(1 0 0)-oriented V6InSn surface [Amm2, no. 38] by r²SCAN → surface energy γ 1.84 J m-2
(01-12)-oriented VBN2 surface [R3m, no. 160] by r²SCAN (remark: may be polar) → surface energy γ 1.93 J m-2
SrYMgZr2N5 [P3m1], (01-14) surface by r²SCAN → surface energy γ 1.19 J m-2
TaOs8C [Cmcm], (010) surface by r²SCAN → surface energy γ 3.21 J m-2
(0001)-oriented Hf4VC3S2 surface [P-3m1, no. 164] by GGA-PBEsol → surface energy γ 1.45 J m-2
(01-12)-oriented Sr7Sc6TiO18 surface [R-3, no. 148] by r²SCAN → surface energy γ 1.21 J m-2
(1 1 -1)-oriented Mn3TiTc2O9 surface [Cc, no. 9] by r2SCAN+U (remark: may be polar) → surface energy γ 1.48 J m-2
(1 0 0)-oriented ReTc3 surface [Pm-3n, no. 223] by GGA-PBEsol (remark: perhaps lowered by a distortion) → surface energy γ 3.14 J m-2
(1 1 0)-oriented rubidium tetrafluoroborate surface [Pnma, no. 62] by r²SCAN → surface energy γ 0.19 J m-2
(2 0 1)-oriented ordered Hf0.5Zr0.5O2 surface [P-4m2, no. 115] by r²SCAN → surface energy γ 1.43 J m-2
(0001)-oriented W2Be2C3 surface [P6_3/mmc, no. 194] by r²SCAN → surface energy γ 1.49 J m-2
NaBaAlWO6 [P42/mmc], (112) surface by r²SCAN → surface energy γ 1.00 J m-2
(02-21)-oriented Ca2MnAl3 surface [R-3m, no. 166] by r²SCAN → surface energy γ 1.08 J m-2
(1 0 1)-oriented Ga4SnSb2Se surface [I-42m, no. 121] by r2SCAN+rVV10 → surface energy γ 0.72 J m-2
(1 -2 0)-oriented BiPa2S6 surface [P-1, no. 2] by r2SCAN+rVV10 → surface energy γ 0.61 J m-2
(0 1 1)-oriented ScRhIr5SnB surface [Imm2, no. 44] by r²SCAN → surface energy γ 2.20 J m-2